First-principles data

## Hf$_2$NiZr(110) [P4/mmm], 4.5 Å slab
HSE06 results
work function Φ: 3.95 eV